alpha-Na2B4O7 (space group P-1) by revPBE+D3 → lattice parameter a 6.571 Å, unit cell dimension b 8.585 Å, unit-cell parameter c 10.545 Å, unit cell angle ∠(b, c) 93.37 °, ∠(a, c) 94.93 °, γ 90.69 °